{"formula": "Cu(001) on Al-ended Ti2AlN(0001) (211 MAX structure)", "xc": "r2SCAN+rVV10", "work of interfacial separation per unit area [J/m²]": 3.53, "interfacial work of adhesion (bounded above by 2γ of the metal) [J/m²]": 3.53, "equilibrium contact angle [deg]": 41.5, "interfacial separation [Å]": 1.95}